Al3Ba4Si [#25]
functional: r2SCAN meta-GGA
average volume of barium atoms by Bader partitioning: 34.0 Å^3
average volume of aluminum atoms by Bader partitioning: 38.1 Å^3
average volume of silicon atoms by Bader partitioning: 43.1 Å^3

Ba2AuZn3Sn4 [P-4m2]
functional: r2SCAN meta-GGA
average volume of barium atoms by Bader partitioning: 27.5 Å^3
average volume of gold atoms by Bader partitioning: 27.3 Å^3
average volume of zinc atoms by Bader partitioning: 19.7 Å^3
average volume of tin atoms by Bader partitioning: 29.1 Å^3

Ba4PdSn [C2/c]
functional: r2SCAN meta-GGA
average volume of barium atoms by Bader partitioning: 39.9 Å^3
average volume of palladium atoms by Bader partitioning: 41.3 Å^3
average volume of tin atoms by Bader partitioning: 64.6 Å^3

GaTa [#63]
functional: r2SCAN meta-GGA
average volume of tantalum atoms by Bader partitioning: 16.2 Å^3
average volume of gallium atoms by Bader partitioning: 16.1 Å^3

Rb3Ag2NiBr9 [P-3m1]
functional: r²SCAN+U+rVV10
average volume of rubidium atoms by Bader partitioning: 28.7 Å^3
average volume of silver atoms by Bader partitioning: 16.8 Å^3
average volume of nickel atoms by Bader partitioning: 11.1 Å^3
average volume of bromine atoms by Bader partitioning: 34.1 Å^3

TaW [#74]
functional: r2SCAN meta-GGA
average volume of tantalum atoms by Bader partitioning: 15.2 Å^3
average volume of tungsten atoms by Bader partitioning: 18.5 Å^3

CaO4Y2 [#227]
functional: r2SCAN meta-GGA
average volume of calcium atoms by Bader partitioning: 14.4 Å^3
average volume of yttrium atoms by Bader partitioning: 12.5 Å^3
average volume of oxygen atoms by Bader partitioning: 17.8 Å^3

NaNb3Te4O16 [P21/m]
functional: r2SCAN meta-GGA
average volume of sodium atoms by Bader partitioning: 9.0 Å^3
average volume of niobium atoms by Bader partitioning: 9.0 Å^3
average volume of tellurium atoms by Bader partitioning: 17.4 Å^3
average volume of oxygen atoms by Bader partitioning: 14.7 Å^3

CuTaO3 [R-3]
functional: r2SCAN meta-GGA
average volume of copper atoms by Bader partitioning: 11.7 Å^3
average volume of tantalum atoms by Bader partitioning: 9.3 Å^3
average volume of oxygen atoms by Bader partitioning: 12.3 Å^3

ordered Rb0.5K0.5SbS2 [#5]
functional: r²SCAN+rVV10
average volume of rubidium atoms by Bader partitioning: 27.4 Å^3
average volume of potassium atoms by Bader partitioning: 22.4 Å^3
average volume of antimony atoms by Bader partitioning: 28.4 Å^3
average volume of sulfur atoms by Bader partitioning: 33.8 Å^3

Ba7Ru4O15Cl2 [R-3m]
functional: r2SCAN meta-GGA
average volume of barium atoms by Bader partitioning: 23.8 Å^3
average volume of ruthenium atoms by Bader partitioning: 10.1 Å^3
average volume of oxygen atoms by Bader partitioning: 13.2 Å^3
average volume of chlorine atoms by Bader partitioning: 37.5 Å^3

C10H12BN3O2 [#7]
functional: r²SCAN+rVV10
average volume of carbon atoms by Bader partitioning: 9.8 Å^3
average volume of hydrogen atoms by Bader partitioning: 5.2 Å^3
average volume of boron atoms by Bader partitioning: 1.6 Å^3
average volume of oxygen atoms by Bader partitioning: 17.4 Å^3
average volume of nitrogen atoms by Bader partitioning: 13.0 Å^3

C3Cr4Ta2Zn3 [#15]
functional: r2SCAN meta-GGA
average volume of tantalum atoms by Bader partitioning: 14.4 Å^3
average volume of chromium atoms by Bader partitioning: 9.7 Å^3
average volume of zinc atoms by Bader partitioning: 15.0 Å^3
average volume of carbon atoms by Bader partitioning: 9.9 Å^3

aluminum niobate [#12]
functional: r2SCAN meta-GGA
average volume of aluminum atoms by Bader partitioning: 3.2 Å^3
average volume of niobium atoms by Bader partitioning: 9.5 Å^3
average volume of oxygen atoms by Bader partitioning: 14.3 Å^3

GdKO7Ta2 [#123]
functional: r2SCAN meta-GGA
average volume of potassium atoms by Bader partitioning: 23.0 Å^3
average volume of gadolinium atoms by Bader partitioning: 14.4 Å^3
average volume of tantalum atoms by Bader partitioning: 9.4 Å^3
average volume of oxygen atoms by Bader partitioning: 15.2 Å^3

O8P2SiSr [#12]
functional: r2SCAN meta-GGA
average volume of strontium atoms by Bader partitioning: 17.3 Å^3
average volume of silicon atoms by Bader partitioning: 2.4 Å^3
average volume of phosphorus atoms by Bader partitioning: 2.7 Å^3
average volume of oxygen atoms by Bader partitioning: 14.3 Å^3

CaNi2Si [#194]
functional: r2SCAN meta-GGA
average volume of calcium atoms by Bader partitioning: 14.3 Å^3
average volume of nickel atoms by Bader partitioning: 16.9 Å^3
average volume of silicon atoms by Bader partitioning: 18.8 Å^3

Fe3MnTa4 [#123]
functional: r2SCAN meta-GGA
average volume of tantalum atoms by Bader partitioning: 14.6 Å^3
average volume of manganese atoms by Bader partitioning: 13.8 Å^3
average volume of iron atoms by Bader partitioning: 14.0 Å^3

Al3BaGe [#107]
functional: r2SCAN meta-GGA
average volume of barium atoms by Bader partitioning: 26.4 Å^3
average volume of aluminum atoms by Bader partitioning: 18.7 Å^3
average volume of germanium atoms by Bader partitioning: 32.9 Å^3

ZrNbPd [P4/nmm]
functional: r2SCAN meta-GGA
average volume of zirconium atoms by Bader partitioning: 14.7 Å^3
average volume of niobium atoms by Bader partitioning: 20.3 Å^3
average volume of palladium atoms by Bader partitioning: 20.3 Å^3

BaCa2Sr3 [#123]
functional: r2SCAN meta-GGA
average volume of barium atoms by Bader partitioning: 52.0 Å^3
average volume of strontium atoms by Bader partitioning: 42.9 Å^3
average volume of calcium atoms by Bader partitioning: 68.9 Å^3

Ge2NSc4 [#139]
functional: r2SCAN meta-GGA
average volume of scandium atoms by Bader partitioning: 11.5 Å^3
average volume of germanium atoms by Bader partitioning: 34.3 Å^3
average volume of nitrogen atoms by Bader partitioning: 13.4 Å^3

CuLuSb2 [#129]
functional: r2SCAN meta-GGA
average volume of lutetium atoms by Bader partitioning: 15.7 Å^3
average volume of copper atoms by Bader partitioning: 14.9 Å^3
average volume of antimony atoms by Bader partitioning: 28.7 Å^3

AuP2Sc [#129]
functional: r2SCAN meta-GGA
average volume of scandium atoms by Bader partitioning: 10.6 Å^3
average volume of gold atoms by Bader partitioning: 17.7 Å^3
average volume of phosphorus atoms by Bader partitioning: 20.1 Å^3